Calculated properties

Q: What does r2SCAN+U give for PbPuF6 in R-3m?
A: The field gradient Vzz (Pb) is -1.62 ×10²¹ V/m², the field gradient's asymmetry (Pb) is 0.00, the field gradient Vzz (F) is 6.24 ×10²¹ V/m² and the field gradient's asymmetry (F) is 0.05.

Task: estimate the r2SCAN meta-GGA result for MgTiPt in P-3m1.
Answer: field gradient Vzz (Ti) 2.18 ×10²¹ V/m², field gradient's asymmetry (Ti) 0.00, quadrupole coupling size (Ti) 13.0 MHz and highest NQR line (Ti) 2.79 MHz

Task: estimate the r2SCAN meta-GGA result for AgNi₄Sc in F-43m.
Answer: field gradient Vzz (Sc) 0.00 ×10²¹ V/m², field gradient Vzz (Ni) -0.30 ×10²¹ V/m², field gradient's asymmetry (Ni) 0.00, quadrupole coupling size (Ni) 1.19 MHz, highest NQR line (Ni) 0.596 MHz and field gradient Vzz (Ag) 0.00 ×10²¹ V/m²

Q: What does r2SCAN meta-GGA give for Al₂Pt₄Y₃ in C2/m?
A: The field gradient Vzz (Al) is 3.85 ×10²¹ V/m², the field gradient's asymmetry (Al) is 0.15, the quadrupole coupling size (Al) is 13.6 MHz and the highest NQR line (Al) is 4.07 MHz.

Task: estimate the r2SCAN meta-GGA result for KAuZrS3 in P21/m.
Answer: field gradient Vzz (K) -1.54 ×10²¹ V/m², field gradient's asymmetry (K) 0.77, quadrupole coupling size (K) 2.24 MHz, highest NQR line (K) 1.23 MHz, field gradient Vzz (Zr) 4.46 ×10²¹ V/m² and field gradient's asymmetry (Zr) 0.87

Task: estimate the r2SCAN+rVV10 result for CeLi₂Br₆ in P-31m.
Answer: field gradient Vzz (Li) 0.00 ×10²¹ V/m², field gradient Vzz (Ce) 3.43 ×10²¹ V/m², field gradient's asymmetry (Ce) 0.00, field gradient Vzz (Br) 5.48 ×10²¹ V/m², field gradient's asymmetry (Br) 0.22 and quadrupole coupling size (Br) 40.9 MHz

Task: estimate the r2SCAN meta-GGA result for Ca3ScZn4 in P4/mmm.
Answer: field gradient Vzz (Sc) 2.39 ×10²¹ V/m², field gradient's asymmetry (Sc) 0.00, quadrupole coupling size (Sc) 12.7 MHz and highest NQR line (Sc) 2.72 MHz

Task: estimate the r2SCAN+U result for quadruple perovskite Fe₄Cu₃TbO₁₂.
Answer: field gradient Vzz (Tb) 0.00 ×10²¹ V/m², field gradient Vzz (Cu) -13.0 ×10²¹ V/m², field gradient's asymmetry (Cu) 0.31, quadrupole coupling size (Cu) 69.0 MHz, highest NQR line (Cu) 35.0 MHz and field gradient Vzz (Fe) -0.95 ×10²¹ V/m²

Task: estimate the r2SCAN+rVV10 result for TcRb₂Br₂Cl₄ in I4/mmm.
Answer: field gradient Vzz (Cl) 14.1 ×10²¹ V/m², field gradient's asymmetry (Cl) 0.00, quadrupole coupling size (Cl) 27.8 MHz and highest NQR line (Cl) 13.9 MHz

Task: estimate the r2SCAN+rVV10 result for K2MgThTe4 in P2/m.
Answer: field gradient Vzz (Mg) 0.59 ×10²¹ V/m², field gradient's asymmetry (Mg) 0.38, quadrupole coupling size (Mg) 2.86 MHz, highest NQR line (Mg) 0.834 MHz, field gradient Vzz (Th) -9.74 ×10²¹ V/m² and field gradient's asymmetry (Th) 0.35

Task: estimate the r2SCAN meta-GGA result for Ti4AlC3 in P63/mmc.
Answer: field gradient Vzz (Al) -4.29 ×10²¹ V/m², field gradient's asymmetry (Al) 0.00, quadrupole coupling size (Al) 15.2 MHz and highest NQR line (Al) 4.56 MHz

Q: What does r2SCAN meta-GGA give for Fe₂Hf₂Ge₂C in C2/m?
A: The field gradient Vzz (Ge) is 7.69 ×10²¹ V/m², the field gradient's asymmetry (Ge) is 0.11, the quadrupole coupling size (Ge) is 36.5 MHz, the highest NQR line (Ge) is 6.07 MHz, the field gradient Vzz (C) is -1.20 ×10²¹ V/m² and the field gradient's asymmetry (C) is 0.23.